Calculated properties

gaseous SnF2(NH2)2⁺, doublet, cation of: diamidodifluorotin
functional: ωB97X-D3(BJ)
Sn-F distance (center to ligand): 1.874 Å
shortest Sn-N distance (center to ligand): 1.945 Å
longest Sn-N distance (center to ligand): 2.188 Å
F-Sn-F angle: 113 degrees
smallest F-Sn-N angle: 92 degrees
largest F-Sn-N angle: 122 degrees

cubic ZnTe, Cu<sub>Zn</sub> center, chemical potentials referenced to the elemental phases
functional: r²SCAN+rVV10 with HSE06 band edges
remark: not checked against measurements
formation energy with Fermi level in mid gap: 0.73 eV
most stable charge with Fermi level in mid gap: -1 e

O-terminated TiN(111) (1 ML of O on the sites of the next N layer, with H on one third of the O atoms), O atom (bonded to Ru, and to Ti of the surface; one of 2 alike) of intact adsorbed RuO4, 1.08 nm⁻² coverage
functional: r²SCAN+rVV10
remark: an idealized termination; partly dissociated, with a bond stretched by over 18%; a bond of the surface opens
bond length O-Ru: 1.96 Å
bond length O-Ti (to the surface): 1.78 Å
height above the adsorbate-free surface's top heavy atom: 2.5 Å

the gas-phase reaction MoOF4 + SiH(NH2)3 → MoH(OSi(NH2)3)F4, second reactant: a molecular model of a hydride on nitride; surface modeled: silicon nitride
functional: ωB97M-V//ωB97X-D3(BJ)
remark: not checked against measurements; another of the model's groups binds in the highest saddle, which may lie too low
activation enthalpy at 298 K (from separated reactants, singlet path): 65.0 kJ/mol

Rb5Cd2Tl11 (Amm2), r2SCAN structure, axes a < c < b
functional: LAK
ballistic conductance per area (across the (111) plane): 0.196 ×10¹⁵ S/m²

amorphous WO3 with 4.1 OH per nm² (a model of tungsten's native oxide), reaction O-H* + MoCl5 → O-MoCl4* + HCl at a full inhibitor layer of (dimethylamino)trimethylsilane (bound by SiMe3(NMe2) + H* → SiC3H9* + C2H7N; 2.7 per nm²), less one molecule per cell,, 1.46 nm² cell, gas at 10 Pa
functional: transition-state theory on HSE06-D3(BJ)//r²SCAN+rVV10
remark: not checked against measurements; a product has no bond to the surface, and might desorb; a surface atom is drawn up, over an unknown barrier; from a constrained structure, not a true saddle; its electronic state is in doubt; may be too low, as electrons probably enter the slab's coarsely sampled conduction band; one patch of a glass that a learned potential made; with estimated vibrations
log10 of the reverse rate constant in s⁻¹ (400 °C): 3.5

CuAl2 (I4/mcm), interstitial N, most stable site, N next to 4 Al
functional: r²SCAN
remark: rough, from a coarse k-mesh
relaxation volume: 6.4 Å³

cubic Cu (Fm-3m), randomly distributed P_Cu substitutional defects, concentration of 12.0 per 100 host sites
functional: GGA-PBEsol
root-mean-square displacement of the atoms from their lattice sites: 0.11 Å
largest principal strain against the perfect crystal at equal volume (in any cell, uncertain by up to 2 points): 0.7 %

O(2×2)/Ru(0001) surface with hcp-site O at 1/4 ML coverage, surface Ru atom (bonded to O and 9 Ru, and to O and Ru of the adsorbate; 1.0 Å below the adsorbate-free surface's top heavy atom; one of 2 alike) beside reacted RuO4 (split into O2Ru (on Ru) and 2 × O (on Ru)), 0.99 nm⁻² coverage
functional: r²SCAN+rVV10
remark: other products may be lower
bond length Ru-O: 2.03 Å
shortest bond length Ru-Ru: 2.67 Å
longest bond length Ru-Ru: 2.81 Å
bond length Ru-O (to the adsorbate): 2.02 Å
bond length Ru-Ru (to the adsorbate): 2.58 Å

a free-standing (100) film of 6 cation layers cut from polar orthorhombic (Pca21) Hf0.5Zr0.5O2, polar axis c, Hf and Zr in alternate planes, 2×1 cell, bare
functional: r²SCAN on r²SCAN+rVV10 geometries
remark: not checked against measurements
surface energy (mean of both faces): 1.59 J/m2
energy relative to the bulk monoclinic (P21/c) phase: 476.9 meV per cation
energy of the crystal that it was cut from relative to the bulk monoclinic (P21/c) phase: 54.6 meV per cation
vacuum level at the polarization's positive face minus that at its negative face: -0.72 eV

isolated Pd atom on free-standing monolayer 1H-MoS<sub>2</sub> containing a tilt grain boundary of misorientation angle 21.8° made of 5- and 7-membered rings with S-S homoelemental bonds, adsorption minimum, periodically repeated 120-atom sheet
functional: HSE06+rVV10 on r²SCAN+rVV10 geometries
remark: the cell has a second, opposite boundary; the spin state depends on the k-mesh
highest filled level relative to the vacuum (on the atom's side): -5.81 eV
lowest empty level relative to the vacuum (on the atom's side): -5.41 eV

orthorhombic (Pca2_1) ZrO<sub>2</sub>(001) ferroelectric capacitor with Al(111) electrodes at zero bias, single-domain film of 8 cation layers, sharp interfaces, fcc Al electrodes strained to the film lattice, P relative to cubic fluorite
functional: LDA on r²SCAN+rVV10 geometries
remark: not checked against measurements; the electrode is strained by up to 6.5%
out-of-plane electric field in the film (negative if it opposes the polarization): 0.5 MV/cm

a-InGaZnO<sub>4</sub> (cooling rate 3 K/ps), O atom (bonded to 2 In, 1 Ga and 1 Zn; 3.19 Å from the defect) at interstitial H (charge +1; as a hydroxyl; nearest metals Zn at 2.3 Å, Ga at 2.4 Å, Zn at 2.4 Å, In at 2.6 Å and Zn at 2.7 Å)
functional: HSE06 on r²SCAN geometries
remark: such values missed their lab check; a learned potential made the glass
quadrupole coupling C_Q of ¹⁷O: -3.06 MHz

Ga adatom on porous free-standing graphene lacking one six-atom ring, with 6 in-plane N atoms taking the place of the rim atoms, at its final position after adsorption
functional: r²SCAN+rVV10
remark: this method missed its lab check
distance from the sheet's mid-plane: 0.73 Å

[WO(OH)3(H2O)2] species in an aqueous medium, spin-1/2 octahedral complex
functional: B3LYP-D4/C-PCM with 12 explicit outer waters
mean bond length from W to oxo: 1.732 Å
mean bond length from W to hydroxide: 1.990 Å
mean bond length from W to water: 2.268 Å
mean number of hydrogen bonds donated to the outer waters: 7
mean number of hydrogen bonds accepted from the outer waters: 5.5

the gas-phase reaction GaCl2(NMe2) → GaCl(NMe2) + Cl
functional: PBE0-D3(BJ)
remark: not checked against measurements
bond dissociation enthalpy at 298 K: 418.4 kJ/mol
reaction entropy at 298 K and 1 bar: 143 J/(mol K)

CH<sub>3</sub>CH<sub>2</sub>CH<sub>2</sub>C* → CH<sub>3</sub>CH<sub>2</sub>CHC* + H* on Rh(211)
functional: rev-vdW-DF2
remark: not checked against measurements
reaction energy (each species adsorbed separately): -0.13 eV

SiMe3Cl adsorbed on hydroxylated monoclinic HfO2(-111), with 2.3 terminal OH and 2.3 bridging OH per nm², molecular adsorption, coverage 0.76 nm⁻²
functional: ωB97M-V//r²SCAN+rVV10
remark: not checked against measurements; at best metastable, as a reacted form is lower in r2SCAN+rVV10
adsorption energy (negative if bound): -0.90 eV

gaseous NiH(dmap), name: (1-dimethylamino-2-propoxo)hydridonickel
functional: r²SCAN-D4//ωB97X-D3(BJ)
remark: the singlet is spin-contaminated, so the true gap may differ much
electronic energy of the singlet relative to the triplet: 0.37 eV

amorphous Al<sub>2</sub>O<sub>3</sub> on an amorphous SiO<sub>2</sub> substrate, O atom (bonded to 1 Si at 1.77 Å and 2 Al at 1.89 to 1.92 Å; 1.7 Å from the defect's centre; 0.4 Å into the amorphous SiO2 from the interface) at an O vacancy (charge +2; 1.2 Å into the amorphous Al2O3 from the interface) in a stack
functional: PBEsol ΔSCF on HSE06 geometries
remark: atoms' shifts narrowly missed their lab check; one small model of the interface; includes a wider rearrangement of the stack; includes this model's interface dipole
core-level O 1s binding-energy shift (relative to the mean line inside the amorphous Al2O3 without the defect): 2.79 eV
initial-state part of the O 1s shift (relative to the mean line inside the amorphous Al2O3 without the defect): 2.88 eV
final-state (screening) part of the O 1s shift (relative to the mean line inside the amorphous Al2O3 without the defect): -0.09 eV

electron-attachment-induced fragmentation of vapor-phase POF into PO⁻ and neutral F
functional: r²SCAN-D4//ωB97X-D3(BJ)
remark: not checked against measurements
thermochemical threshold energy at 0 K: 4.26 eV

gas-phase dissociative ionization e⁻ + Ir(C5Me5)(CO)2 → Ir(CO)2⁺ + C5Me5 + 2 e⁻
functional: B2GP-PLYP-D3(BJ)//ωB97X-D3(BJ)
remark: not checked against measurements; a ground state's spin is unsure
thermochemical threshold energy at 0 K: 13.10 eV

α-Al<sub>2</sub>O<sub>3</sub> (R-3c), Na<sub>Al</sub> center, charge state -2, free-carrier scattering neglected, defect concentration 1 × 10²⁰ cm⁻³, directionally averaged
functional: HSE06 (partly with r²SCAN force constants) + T-matrix and Boltzmann transport
remark: the same calculation in r2SCAN missed its lab check on dopants that give free carriers; the defect's scattering is probably a little low
lattice thermal conductivity at 300 K (with only the defect's force-constant change): 31.9 W/(m K)

gaseous LaMe, name: methyllanthanum
functional: r²SCAN-D4//ωB97X-D3(BJ)
electronic energy of the triplet relative to the singlet: 0.03 eV